Computed values

## amorphous In-Ga-Zn-O (In:Ga:Zn = 4:1:1), In atom (bonded to 5 O at 2.05 to 2.46 Å), pristine, quenched model 2
HSE06 on r2SCAN geometries results
remark: such values missed their lab check, which had only other elements; a learned potential made the glass
quadrupole coupling C_Q of ¹¹⁵In: 230 MHz

## fragmentation pathway [CFBrI]⁺ → CFBr + [I]⁺ (gas phase)
ωB97M-V//ωB97X-D3(BJ) results
remark: not checked against measurements
dissociation energy at 0 K: 3.72 eV

## anatase titania in I41/amd, interstitial copper diffusion, path: the lowest for long-range travel, charge +2
r²SCAN results
remark: the supercell may bias an open shell's anisotropy; not checked against measurements
slope of the migration barrier with tensile biaxial strain in the (001) plane: 30 meV/%
slope of the migration barrier with tensile strain under uniaxial stress along [100] (minimum over orientations): -56 meV/%
slope of the migration barrier with tensile strain under uniaxial stress along [100] (maximum over orientations): 80 meV/%

## bare Cu(111), reaction SiMe2(C2H4CF3)(NMe2) → SiMe2(C2H4CF3)* + NMe2* (SiMe2(C2H4CF3)(NMe2) = (dimethylamino)dimethyl(3,3,3-trifluoropropyl)silane), 0.88 nm² cell
rev-vdW-DF2//r2SCAN+rVV10 results
remark: r2SCAN+rVV10 missed its lab check on barriers; crowded by its periodic images
activation barrier (from the adsorbed state): 1.80 eV
transition-state energy (relative to the separated reactants): 1.02 eV

## bond-breaking step that turns adsorbed HCN into adsorbed CH plus nitrogen adatom on Co/Si-terminated CoSi(100)
harmonic transition-state theory on optB88-vdW//rev-vdW-DF2 results
remark: the same calculation in rev-vdW-DF2 missed its lab check on barriers
log10 of the forward rate constant in s⁻¹ (200 °C): -1.3
log10 of the forward rate constant in s⁻¹ (300 °C): 1.1
log10 of the forward rate constant in s⁻¹ (400 °C): 2.8
log10 of the backward rate constant in s⁻¹ (300 °C, per site at unit coverages): 2.0
log10 of the reaction probability per collision from the gas (300 °C): -5.2

## Al1 Pt1 in P213, free-standing [100] nanowire (d = 0.55 nm), wire stoichiometry Al4Pt4, 8 atoms in the 1D unit cell, temperature 300 K, axial current flow
RPBE on rescaled r2SCAN geometries results
remark: not checked against measurements; partly reconstructed from the ideal cut
ballistic conductance: 4.96 G₀
ballistic conductance per cross-sectional area: 1.57 ×10¹⁵ S/m²
ratio to the bulk's ballistic conductance per area: 6.78
ratio to the bulk's conductivity (at the same constant relaxation time): 12.4

## ionizing electron–NbCl4(NCO) collision producing NbCl4 + NCO⁺ + 2e in the gas phase
r2SCAN-D4//ωB97X-D3(BJ) results
remark: not checked against measurements
thermochemical threshold energy at 0 K: 15.04 eV

## indium(III) phosphide (InP) in F-43m, APB on (110), after in-plane rigid-body translation from the ideal structure, hole concentration 2×10²⁰ cm⁻³
r²SCAN results
expansion normal to the fault: 0.00 Å